LaPt₁₂B₆ (R-3m) by DFT-LDA -> DOS near E_F (about ±0.4 eV) 0.391 states/eV per atom
WTiSn₂S₈ (C2/m) by DFT (PBEsol) -> DOS near E_F (about ±0.4 eV) 0.426 states/eV per atom
Ni2P (I4/mcm) by DFT (r2SCAN) -> DOS near E_F (about ±0.4 eV) 0.569 states/eV per atom
TaNb₅C₃Te₆ (Cm), on the lattice of TaNb5C3Se6 by rev-vdW-DF2 -> DOS near E_F (about ±0.4 eV) 0.325 states/eV per atom
TaPtTe₅ (Cmcm), +3% biaxial strain in the (010) plane, other dimensions held by DFT-LDA -> DOS near E_F (about ±0.4 eV) 0.344 states/eV per atom
Ti₄CoCu₈Al₃ (P4/mmm), +1.6% biaxial strain in the (001) plane by DFT (r2SCAN) -> DOS near E_F (about ±0.4 eV) 0.555 states/eV per atom, spin polarisation in the vicinity of the Fermi level 6.74 %, largest single-site spin moment (m_max) 1.806 μ_B
NbFe₆Ge₄Si₂ (P6/mmm) by HSE12s (remark: doubtful: this method may have relaxed the cell to another structure than the given one) -> DOS near E_F (about ±0.4 eV) 0.284 states/eV per atom, largest single-site spin moment (m_max) 3.227 μ_B
Ir3Ge7-type Mo₃Sb₇, -2% uniaxial strain along [001] by DFT (PBEsol) -> DOS near E_F (about ±0.4 eV) 0.818 states/eV per atom, E_strain 3.921 meV per atom, uniaxial normal stress (compression negative) -2.818 GPa